Crystal & Space group & System & Functional & Result \\
\hline
In2ZnCo3 & No. 123 & - & r2SCAN + spin-orbit coupling & MAE per unit volume 0.88 MJ/m³; MAE 0.16 meV per magnetic atom \\
CsHgN & C2/m & - & r2SCAN+rVV10 & volume per atom 32.8 Å³ per atom \\
Ga2CuAsTe2 & No. 119 & point defect O_As & hybrid DFT (HSE06) & (-1/+1) charge transition level above the VBM 0.27 eV; (-1/+1) charge transition level below the CBM 0.67 eV \\
TaMnS4 & No. 12 & - & r2SCAN + spin-orbit coupling & local orbital moment on Ta with [1 0 −0.39] as the spin quantisation axis -0.016 μ_B \\